Task: estimate the DD-PBE0 result for HgGaCl4 (space group P-1, triclinic) (uniaxial [100] strain of +2.4%, laterally clamped).
Answer: theoretical smallest direct gap 5.287 eV

Task: estimate the mTASK result for GaN (space group P42/mnm).
Answer: theoretical smallest direct gap 2.937 eV
As measured, GaN (wurtzite, P63mc) has a band gap of 3.45 eV (298 K).

Task: estimate the DD-RSH-CAM result for SrZrSbPO8 (space group Cm, monoclinic) (with the lattice vectors of SrZrSbAsO8).
Answer: theoretical smallest direct gap 7.027 eV

Q: What does r2SCANh give for Hg3GeO4 (space group P1, triclinic) ((100)-plane biaxial strain: +1.5%)?
A: The theoretical smallest direct gap is 3.256 eV.